First-principles data

crystal, case, method, remark, result
V_O defect in the interface region of a-HfO₂ on a-In₂O₃, "2.0 Å into the amorphous HfO2 from interface 1, total charge +1, reaction: H in the O vacancy → the vacancy + H on a nearby anion", r²SCAN + transition-state theory with a kT/h prefactor, one path at one site in one model; not checked against measurements, log10 of the zero-point-corrected forward rate per second (at 125 °C) -5.7; log10 of the zero-point-corrected forward rate per second (at 400 °C) 2.1
a regular Ga-O bond near the interface of amorphous Al2O3 on amorphous InGaZn4O7, "0.3 Å into the amorphous InGaZn4O7 from interface 1, total charge 0, reaction: Ga-O + H2 → Ga-H + H-O", RPBE + transition-state theory with a kT/h prefactor, one path at one site in one model; an end point may not be fully relaxed; not checked against measurements, log10 of the zero-point-corrected forward rate per second (at 125 °C) 3.0; log10 of the zero-point-corrected forward rate per second (at 400 °C) 7.3
V_O defect in the interface region of a-HfO₂ on a-InGaZn₄O₇, "0.2 Å into the amorphous HfO2 from interface 1, total charge +2, reaction: H in the O vacancy + H on a nearby anion → the vacancy + H2", HSE06 + transition-state theory with a kT/h prefactor, one path at one site in one model; may include a change elsewhere in the stack; not checked against measurements, log10 of the zero-point-corrected forward rate per second (at 125 °C) 1.5; log10 of the zero-point-corrected forward rate per second (at 400 °C) 6.4; log10 of the zero-point-corrected reverse rate per second (at 125 °C) -1.8; log10 of the zero-point-corrected reverse rate per second (at 400 °C) 4.4
a regular Al-O bond near the interface of Al2O3 on Al0.25Ga0.75N(0001), "1.6 Å into the amorphous Al2O3 from interface 1, the Ga face, (0001), of Al0.25Ga0.75N against Al2O3, total charge 0, reaction: Al-O + H2 → Al-H + H-O", HISS + transition-state theory with a kT/h prefactor, one path at one site in one model; not checked against measurements, log10 of the zero-point-corrected forward rate per second (at 125 °C) 8.8; log10 of the zero-point-corrected forward rate per second (at 400 °C) 10.7
a Si dangling bond (backed by two Si and one Ge) near the interface of HfO2/SiO2 on Si0.75Ge0.25(001) strained to Si, "0.4 Å into the Si0.75Ge0.25 from interface 1, the upper (001) face of Si0.75Ge0.25 against SiO2, total charge 0, reaction: Si-H → bare Si + H on a nearby anion", RPBE + transition-state theory with a kT/h prefactor, one path at one site in one model; the same calculation in HSE06 missed its lab check, log10 of the zero-point-corrected forward rate per second (at 125 °C) -17.4; log10 of the zero-point-corrected forward rate per second (at 400 °C) -4.8; log10 of the zero-point-corrected reverse rate per second (at 125 °C) 9.8; log10 of the zero-point-corrected reverse rate per second (at 400 °C) 11.3
an O vacancy near the interface of amorphous HfO2 on amorphous In3GaZn2O8, "1.4 Å into the amorphous HfO2 from interface 2, total charge +1, reaction: H in the O vacancy → the vacancy + H on a nearby anion", r²SCAN + transition-state theory with a kT/h prefactor, one path at one site in one model; not checked against measurements, log10 of the zero-point-corrected forward rate per second (at 125 °C) -1.6; log10 of the zero-point-corrected forward rate per second (at 400 °C) 4.5; log10 of the zero-point-corrected reverse rate per second (at 125 °C) 3.3; log10 of the zero-point-corrected reverse rate per second (at 400 °C) 7.4
SiO₂ on Si₀.₅Ge₀.₅(001) strained to the silicon lattice, "Si dangling bond (backed by two Si and one Ge, a centre of the Pb family) near the interface, 0.9 Å into the Si0.5Ge0.5 from interface 1, total charge +1, reaction: Si-H + H on an anion → bare Si + H2", HSE06 + transition-state theory with a kT/h prefactor, one path at one site in one model; the reactants have a lower arrangement; this method missed its lab check, log10 of the zero-point-corrected forward rate per second (at 125 °C) 6.6; log10 of the zero-point-corrected forward rate per second (at 400 °C) 9.4
"near-interface V_O, monoclinic HfO₂(001) on amorphous SiO₂", "0.7 Å into the monoclinic HfO2 from interface 1, total charge +2, reaction: H in the O vacancy + H on a nearby anion → the vacancy + H2", HISS + transition-state theory with a kT/h prefactor, one path at one site in one model; not checked against measurements, log10 of the zero-point-corrected forward rate per second (at 125 °C) 0.2; log10 of the zero-point-corrected forward rate per second (at 400 °C) 5.6; log10 of the zero-point-corrected reverse rate per second (at 125 °C) 8.5; log10 of the zero-point-corrected reverse rate per second (at 400 °C) 10.6
"near-interface As dangling bond backed by Al, Ga and In (one each) in an Al₂O₃ on As-terminated In₀.₅Ga₀.₅As(001) stack", "1.1 Å into the In0.5Ga0.5As from interface 1, the upper As-terminated (001) face of In0.5Ga0.5As against Al2O3, total charge +1, reaction: As-H + H in a bond of the channel → bare As + H2", r²SCAN + transition-state theory with a kT/h prefactor, one path at one site in one model; the bonds that change differ from those named; not checked against measurements, log10 of the zero-point-corrected forward rate per second (at 125 °C) -2.0; log10 of the zero-point-corrected forward rate per second (at 400 °C) 4.3; log10 of the zero-point-corrected reverse rate per second (at 125 °C) 1.3; log10 of the zero-point-corrected reverse rate per second (at 400 °C) 6.3
a Si dangling bond (backed by two C and one N) near the interface of nitrided SiO2 on 4H-SiC(11-20), "0.6 Å into the 4H-SiC from interface 1, total charge 0, reaction: Si-H + H′2 → Si-H′ + HH′", HSE06 + transition-state theory with a kT/h prefactor, one path at one site in one model; an end point may not be fully relaxed; the path dips below its start; this method missed its lab check, log10 of the zero-point-corrected forward rate per second (at 125 °C) -13.4; log10 of the zero-point-corrected forward rate per second (at 400 °C) -2.4
regular Si-Si bond near the Si₄O₅N₂/Si(001) interface, "0.1 Å into the amorphous Si4O5N2 from interface 2, total charge 0, reaction: Si-Si + HF → Si-F + H-Si", r²SCAN+rVV10 + transition-state theory with a kT/h prefactor, one path at one site in one model; the reactants have a lower arrangement; not checked against measurements, log10 of the zero-point-corrected forward rate per second (at 125 °C) -3.1; log10 of the zero-point-corrected forward rate per second (at 400 °C) 3.7
a Ge dangling bond (backed by two Si and one Ge) near the interface of SiO2 on relaxed Si0.75Ge0.25(001), "0.9 Å into the Si0.75Ge0.25 from interface 1, total charge +1, reaction: Ge-H + H in a bond of the channel → bare Ge + H2", HSE06 + transition-state theory with a kT/h prefactor, one path at one site in one model; this method missed its lab check, log10 of the zero-point-corrected forward rate per second (at 125 °C) 0.6; log10 of the zero-point-corrected forward rate per second (at 400 °C) 5.8; log10 of the zero-point-corrected reverse rate per second (at 125 °C) 8.9; log10 of the zero-point-corrected reverse rate per second (at 400 °C) 10.8